First-principles data

| Formula | Space group | System | Theory | Ionization potential [eV] |
|---|---|---|---|---|
| La5O2NS4 | C2/m, No. 12 | (201) face | r2SCAN | 4.63 |
| Bi2Ge2Se5 | P-3m1, No. 164 | (0001) face | r2SCAN+rVV10 | 5.62 |
| Ni3O4 | Cmmm | (201) surface | r2SCAN+U | 5.87 |
| TlAl(CO3)2 | R-3 | (0001) surface | r2SCAN | 6.02 |
| Mg2SiO4 | Fd-3m, No. 227 | (100) face | r2SCAN | 7.74 |
| Ca2SeBr2 | P-3m1, No. 164 | (0001) face | r2SCAN | 7.01 |
| Na2AuBi | Cmcm | (100) surface | r2SCAN | 2.52 |
| Li2BeI4 | I-42m, No. 121 | (101) face | r2SCAN+rVV10 | 6.62 |